DFT results

transition-state theory on ωB97M-V//PBE0-D3(BJ) with Lindemann falloff run on gas-phase reaction CH2CCHC(CH2)OH → CH2CCCCH2 + H2O (remark: this method missed its lab check on main-group rates) finished: log10(k_uni/s⁻¹) at 300 °C, 100 Pa N2 buffer gas = -15.6
r²SCAN+rVV10 run on amorphous Si3N4 substrate covered with NH2 at 4.3 per nm² and NH at 4.3 per nm², etch step (*N)3Si(NH2) + H2O(g) → (*N)3Si(OH) + NH3(g) (H2O replacing NH2), Si center with Si-N distances of 1.73, 1.73, 1.79 and 1.79 Å before reaction, 1.73 Å bond cleaved, 1.16 nm² simulation cell (remark: its edge-sharing tetrahedra may be unusually reactive; one patch of a glass that a learned potential made; one site of one small amorphous model; the surface is metastable, as it has a lower form) finished: newly formed Si–O bond distance in the product state = 1.65 Å
scalar-relativistic r²SCAN run on neutral Ar atom interacting with a neutral Cr atom in vacuum, lowest state found, referenced to the free atoms (remark: not checked against measurements) finished: interatomic potential energy U(r) at r = 0.2 Å = 8297.1 eV, interatomic potential energy U(r) at r = 0.25 Å = 5257.3 eV, interatomic potential energy U(r) at r = 0.3 Å = 3448.8 eV, interatomic potential energy U(r) at r = 0.35 Å = 2351.0 eV, interatomic potential energy U(r) at r = 0.4 Å = 1647.0 eV, interatomic potential energy U(r) at r = 0.45 Å = 1185.0 eV
r2SCAN run on V_O with added N near the a-Al2O3/a-InGaZnO4 interface, 0.7 Å from interface 2 on the amorphous InGaZnO4 side (remark: one site in one model; the glass itself may hold the carrier; includes a wider rearrangement of the stack; an unsure charge correction; the same calculation in HSE06 missed its lab check) finished: E_t − E_v (+3/+1), a-InGaZnO4 = 0.28 eV
HSE06 run on α-quartz SiO2 (P3221), interstitial silver (Ag_i), charge +2, spin 1/2, about C2 symmetry, nucleus: Ag with 6 O at 2.06 to 2.50 Å, part of the defect and with the most spin (remark: transition-metal guests' couplings missed their lab check; the orbital term is left out, and may be large) finished: ¹⁰⁷Ag A-tensor principal component (smallest in magnitude) = 10.6 MHz, principal ¹⁰⁷Ag hyperfine coupling constant of intermediate magnitude = 31.8 MHz, largest-magnitude principal value of A(¹⁰⁷Ag) = -95.7 MHz, core-polarization part of the isotropic ¹⁰⁷Ag hyperfine coupling = 19.6 MHz
HSE06 run on vacant O site near the interface of the HfO2/SiO2 stack on the (001) face of Si, 2.6 Å into the amorphous SiO2 from interface 1, the upper (001) face of Si against SiO2, total charge 0, reaction: among the atoms of Si-Si + HF, a step that breaks F-H and forms Hf-O, O-Hf, Si-H and Si-F (remark: one path at one site in one model; a more direct path may be much lower; not checked against measurements) finished: reverse barrier = 4.56 eV
transition-state theory on rev-vdW-DF2//r²SCAN+rVV10 run on W(110), with half a layer of O in threefold hollows (2×1), reaction Hf(NMe2)4 → Hf(NMe2)3* + NMe2* (Hf(NMe2)4 = tetrakis(dimethylamido)hafnium), 1.13 nm² cell, gas at 10 Pa (remark: this method missed its lab check on sticking probabilities; no saddle was found; the adsorbed molecule has a nearly broken bond) finished: log10 of the site-normalised forward rate (s⁻¹) at 250 °C, reverse step neglected = 4.1
transition-state theory on CCSD(T)//PBE0-D3(BJ) run on gas-phase reaction InMe2Cl + H2O → InMeCl(OH) + CH4 (remark: not checked against measurements; the barrier from the reactants' complex may be much higher) finished: log10 of the pseudo-first-order rate coefficient (s⁻¹) at 200 °C under 100 Pa of the co-reactant = -4.3, log10 of the pseudo-first-order rate coefficient (s⁻¹) at 300 °C under 100 Pa of the co-reactant = -3.0, log10 of the pseudo-first-order rate coefficient (s⁻¹) at 400 °C under 100 Pa of the co-reactant = -2.1